First-principles data

## AlN, S-vacancy pair (SN–VAl), most stable geometry for each charge state
DD-r2SCAN results
remark: not checked against measurements
lowest principal value of the force dipole tensor at defect charge q = -2, Fermi level at the top of the valence band (positive when it dilates the crystal): 1.4 eV
middle eigenvalue of the elastic dipole tensor, charge state -2, EF at the valence band maximum (positive for lattice expansion): 24.4 eV
highest elastic dipole principal value for the defect with charge -2, Fermi level at the top of the valence band (expansion positive): 26.5 eV

## monoclinic ZrO2 in P21/c, Si-Ta pair (SiZr–TaZr), charge +1, C1 symmetry, local vibrational mode: the highest of 2, mainly a stretch of O-Si
DFT-r2SCAN results
modal KE fraction (O neighbour, 1.64 Å from defect Si): 0.71
kinetic energy distribution (KED) fraction for the Si atom in the defect: 0.20
modal KE fraction (O neighbour, 1.71 Å from defect Si): 0.04

## amorphous Ga-Zn-O with Ga:Zn = 1:1, O atom (bonded to 1 Ga and 2 Zn; to 1 Ga and 3 Zn without the defect; 1.78 Å from the defect) at interstitial H (charge -1; as a hydroxyl; nearest metals Zn at 2.4 Å, Ga at 2.5 Å, Ga at 2.6 Å, Zn at 2.6 Å and Ga at 2.9 Å)
DFT-r2SCAN results
remark: not checked against measurements; a learned potential made the glass; metals trap two of the electrons; without the cell's charged background, about 0.2 eV higher per unit of positive charge; with the core hole its sign may differ
ΔEB(O 1s, initial state) with respect to the pristine-film O average: -0.20 eV
change in the atom's initial-state O 1s binding energy on introducing the defect: -0.21 eV

## the reaction Hf(NH3)CpCl3* → Hf(NH3)CpCl2* + Cl* on Hf/N-terminated HfN(100)
harmonic transition-state theory on r2SCAN+rVV10//rev-vdW-DF2 results
remark: the same calculation in rev-vdW-DF2 missed its lab check on barriers
log10 of the site-normalized backward rate constant in s⁻¹ at unit coverages, 300 °C: 13.1

## a-In–Ga–Zn–O with cation ratio In:Ga:Zn = 4:1:1, Ga atom (bonded to 4 O and 1 H; to 6 O without the defect; 1.74 Å from the defect) at an O vacancy with one H 3.6 Å away (charge -1; as H on metal; the missing O was bonded to 2 In, 1 Ga and 1 Zn; the metals nearest to the vacant site are Zn at 1.8 Å, In at 1.8 Å, Zn at 2.5 Å, In at 2.7 Å and In at 3.5 Å)
LAK on r2SCAN geometries results
remark: such values missed their lab check; a learned potential made the glass; it may ionize in a larger cell; metals trap two of the electrons, and in HSE06 such forms are almost never as stable as charge +1
⁷¹Ga quadrupolar coupling constant C_Q: -18.2 MHz

## gaseous GeClI2, name: chlorodiiodogermyl radical
binary-encounter-Bethe (BEB) theory on Hartree-Fock orbitals with an ωB97M-V threshold results
remark: this method missed its lab check
maximum total electron-impact ionization cross section: 16.3 Å²

## reaction Co(iPr-amd)2* → Co(iPr-amd)* + iPr-amd* on Co/Si-terminated CoSi(100) precovered with 1.9 N(CH3)2 per nm², 1.56 nm² cell, iPr-amd: N,N'-diisopropylacetamidinate
harmonic transition-state theory on rev-vdW-DF2 results
remark: this method missed its lab check on clean surfaces' barriers; close to its periodic image, so may depend on the cell's size; the barrier may be far too high, as the path may not begin at the reactant's lowest pose; the surface itself rearranges; the layer rearranges into a higher form than its reference, and a lower one may exist; only an estimate, as no saddle converged; may be too fast, as any rise to the separated fragments isn't counted
decadic logarithm of the forward rate coefficient in s⁻¹ at 200 °C: -10.8
decadic logarithm of the forward rate coefficient in s⁻¹ at 300 °C: -6.6
decadic logarithm of the forward rate coefficient in s⁻¹ at 400 °C: -3.7

## interstitial-type O defect near the boundary of non-crystalline HfO2 on non-crystalline SiO2, 4.0 Å inside a-SiO2 from interface 1, coordinated by 2 O (q = +2) or 3 Hf (q = -2)
DFT-r2SCAN results
remark: one site in one model; the defect moves or rebonds away from this site; its depth differs with its charge; the same calculation in HSE06 missed its lab check
thermodynamic charge-state transition energy (+1/0) measured from the valence band top of amorphous HfO2: 0.33 eV

## a-In–Ga–Zn–O with cation ratio In:Ga:Zn = 1:1:2, Zn atom (bonded to 4 O at 1.95 to 2.05 Å), sample 8, generated by quenching, no defect introduced
DFT-r2SCAN results
remark: such values missed their lab check; a learned potential made the glass
C_Q(⁶⁷Zn): -20.1 MHz
quadrupolar asymmetry parameter ηQ: 0.43

## a single Ta adatom on Nb(110)
r2SCAN+rVV10 results
remark: this method missed its lab check on barriers
ΔE_hop, easy direction: 0.414 eV

## ordered Hf0.5Zr0.5O2 in Pc, substitutional Zn on the Hf site (ZnHf), polar orthorhombic phase, Hf and Zr in alternate (001) planes, charge -1, spin 1/2, about C1 symmetry, nucleus: O with 2 Zr at 2.05 to 2.14 Å and 1 Hf at 2.15 Å, 2.77 Å from the atom with the most spin
PBEsol on HSE06 geometries results
remark: this charge is never the stable one
¹⁷O A_iso: -4.10 MHz
¹⁷O anisotropic hfi parameter (A∥ − a)/2: -4.96 MHz
¹⁷O NQCC: 1.94 MHz
Voronoi spin population of the atom: 0.030 electrons

## amorphous In-Ga oxide (In:Ga = 3:1), defect-free
r2SCAN ΔSCF results
remark: such values missed their lab check; a learned potential made the glass
change in the average O 1s minus Ga 2p core-level binding-energy separation with respect to crystalline β-Ga2O3, mean over 8 quenched samples: -0.43 eV
change in the average O 1s minus Ga 2p core-level binding-energy separation with respect to crystalline β-Ga2O3, lowest value among 8 quenched samples: -0.51 eV
change in the mean O 1s − Ga 2p binding-energy difference relative to crystalline β-Ga2O3, highest of 8 quenched samples: -0.34 eV
1σ dispersion over 8 quenched configurations of the change in the site-averaged BE difference, O 1s minus Ga 2p: 0.06 eV
change in the mean O 1s − In 3d binding-energy difference relative to crystalline In2O3, mean over 8 quenched samples: -0.03 eV
minimum over 8 quenched samples of the change in the average O 1s minus In 3d binding-energy separation relative to crystalline In2O3: -0.09 eV

## m-HfO2(-111) chlorinated to 9.2 Cl per nm², ligand transfer Cl* + Zn(CH3)2 → CH3* + ZnCl(CH3), which hands CH3 to a top Hf atom (originally bonded to 4 O and 3 Cl), 1.31 nm² surface cell
r2SCAN+rVV10 results
remark: not checked against measurements; a far lower form of the product probably exists; includes the strain of a crowded layer; the product has a lower form
reaction energy from the separated reactants to the separated products: 1.45 eV
E_des(product): 0.96 eV

## the aqueous cleavage of the Si-Si bond of Si(OH)3-SiH2F (a cluster model of silicon) by F⁻, 3 further explicit waters, etchant at 1 mol/L, associative path
ωB97M-V/C-PCM//B3LYP-D4 results
remark: this method missed its lab check; the change with temperature is unreliable
base-10 logarithm of the per-bond Eyring rate in s⁻¹ at 80 °C and an etchant concentration of 1 mol L⁻¹: 5.8

## (101) surface of α-cristobalite SiO2 with 4.9 Q³ silanols/nm², band of the antisymmetric Hf-Cl stretch of Cl bonded to Hf (one mode per cell) at the reacting site after the step Y-O-H* + HfCl4 → Y-O-HfCl3* + HCl (earlier: YCp3 binds at O-H and loses Cp as CpH, then H2O replaces the grafted group's Cp with OH, releasing CpH (twice)), cell area 1.6 nm²
DFT-PBEsol results
remark: another conformer than in r2SCAN+rVV10; one OH had gained or lost an atom beforehand, which the equation doesn't show; the product may have lower forms
⟨d⟩ of the stretching bonds: 2.361 Å

## MoSi2 in I4/mmm, one P atom captured by the Mo monovacancy, P adjacent to 7 Si and 1 Mo, including the cost of creating the Mo vacancy, relative to gas-phase P2 and pure molybdenum
DFT-r2SCAN results
remark: not checked against measurements; vacancy energies converge slowly with the cell's size in this crystal
dissolution energy neglecting zero-point vibrations: 4.93 eV
solution energy E_sol including zero-point energy: 4.96 eV